Calculated properties

| compound | case | functional | remark | result |
|---|---|---|---|---|
| (2×1)-reconstructed Si0.5Ge0.5(100) surface with each dimer atom terminated by one hydrogen atom | etch step (*Ge)2(*SiH)Ge(OH) + H2O(g) → (*Ge)(*SiH)Ge(OH)2 + *GeH (H2O breaking the Ge-Ge back bond), in-plane cell area of 1.22 nm² | r2SCAN+rVV10 | this method missed its lab check on barriers; one random arrangement of the alloy | E_a (from the adsorbed state) 1.61 eV; relative TS energy (separated reactants = 0) 1.12 eV; E_a,rev 0.78 eV |
| β-Si3N4(0001) slab with surface densities of 6.0 nm⁻² for Cl and 6.0 nm⁻² for NH | reaction Cl* + aniline → NHPh* + HCl, supercell area of 1.50 nm² | HSE06-D3(BJ)//r2SCAN+rVV10 | r2SCAN+rVV10 missed its lab check on barriers | activation barrier relative to the adsorbed state 1.78 eV; E_TS − E(separated reactants) 1.31 eV |
| α-cristobalite SiO2(101) surface with 4.9 single silanol groups/nm² | reaction O-H* + BMe3 → O-BMe2* + CH4 (first ligand exchange), simulation cell of area 1.63 nm² | HSE06-D3(BJ)//r2SCAN+rVV10 with a CCSD(T) cluster correction | r2SCAN+rVV10 missed its lab check on barriers | activation energy E_a measured from the adsorbed state 1.10 eV; relative energy of the TS (separated reactants = 0) 0.68 eV; reverse barrier height measured from the adsorbed product state 2.43 eV; overall kinetic barrier (largest E_later − E_earlier over all pairs of states, counting desorption) 1.10 eV |
| otherwise adsorbate-free GaN(10-10) surface | reaction CH3* → CH2* + H* (decomposition of an adsorbed fragment; the group's H moves to a surface N atom that is three or more bonds from its site, and its C atom bonds to a surface Ga atom that is two bonds from its site) at two bonded surface atoms (Ga-CH3 and N-H), surface supercell of 1.32 nm² | rev-vdW-DF2//r2SCAN+rVV10 | r2SCAN+rVV10 missed its lab check on barriers | barrier height 2.24 eV; E_a,rev 2.13 eV |